Computed values

Crystal & Space group & System & Theory & Remark & Result & lab value \\
\hline
K3TaSe4 & I-42m & - & PET-OMAD-S (machine-learned potential) & without LO-TO splitting & highest optical phonon frequency at Γ 275 cm⁻¹ & - \\
Cu$_3$CoMo$_4$Nb$_4$Ti$_4$ & No. 215 & - & HSE06 & - & theoretical band gap 0.0 eV & - \\
MoMn2AlB4 & Pmmm & - & r2SCAN & - & total magnetic moment per atom 0.5 μB per atom & - \\
InLiLaCa & No. 215 & - & r2SCAN & - & formation energy from the elements -0.4 eV per atom & - \\
ScSiGeTaO$_8$ & No. 119 & (001)-plane biaxial strain: +1.6% & B3LYP & - & theoretical band gap 5.7 eV & - \\
Mg$_3$Cd$_4$S$_2$Se$_5$ & No. 160 & (11-20)-plane biaxial strain: -1.2% & r2SCAN & - & volume 21 Å^3/atom & - \\
RhMn$_2$Se$_4$ & No. 12 & parallel magnetic moments & WC & - & largest atomic spin magnetic moment 2.671 μ_B & - \\
NbLu$_3$O$_7$ & No. 63 & - & HSE06 & doubtful & conduction-band effective mass 2.07 m0 & - \\
Bi$_3$SnGaZn & No. 44 & - & r2SCAN & - & ρ$_{calc}$ 7.184 g/cm³; average nearest-neighbor distance 2.770 Å; lattice parameter a 4.586 Å; cell parameter along the b axis 4.615 Å; lattice constant c 19.24 Å; ⟨d$_{NN}$⟩ (Bi site, 4-fold coordination) 2.807 Å & - \\
Mg$_3$Cd$_3$S$_2$Se$_4$ & No. 156 & under uniaxial strain of -3% in the [11-20] direction & r2SCAN & - & volume 26 Å^3/atom & - \\
Zr2Ta2C3 & C2/m & at 1.5 GPa & OFR2 & - & average DOS within approximately ±0.2 eV of the Fermi level 0.293 states/eV per atom & - \\
Fe4O5 & Cmcm & - & OFR2 & not the ground state & average DOS within approximately ±0.4 eV of the Fermi level 0.597 states/eV per atom; spin polarization around the Fermi energy -54.06 %; largest atomic spin magnetic moment 3.895 μ_B & - \\
Zn$_6$RuIrLa$_8$ & No. 65 & pressure: 2 GPa & vdW-DF-cx & - & average DOS within approximately ±0.4 eV of the Fermi level 0.768 states/eV per atom & - \\
AsS & No. 12 & - & rVV10 & - & theoretical band gap 0.0 eV & AsS (α-realgar, P21/c): band gap = 2.4 eV \\
PdPtFe$_4$ & No. 216 & under uniaxial strain of +2% in the [001] direction & PBEsol & - & volume 12 Å^3/atom & - \\
CoCuAl & I4mm & +1.5% uniaxial strain along [100], other dimensions held & OFR2 & - & average DOS within approximately ±0.2 eV of the Fermi level 0.469 states/eV per atom; average electron speed at the Fermi level 4.004 10⁵ m/s & - \\